Calculated properties

With GAM, we obtain for GaAl3InBAs6 (space group Cm) a mixing energy relative to GaAl4BAs6 and GaIn4BAs6 in the Cm structure of 21.79 meV atom⁻¹.